Calculated properties

| Formula | Space group | System | Functional | Surface energy γ [J/m²] |
|---|---|---|---|---|
| BiScO4 | P2/c | (001) surface, ending in half a plane of O over half a plane of O and BiSc | DFT (r2SCAN) | 1.10 |